{"compound": "C14H14I2N2OZn", "space_group": "P-1", "method": "GW (G₀W₀@PBEsol)", "calculated smallest direct gap [eV]": 3.882}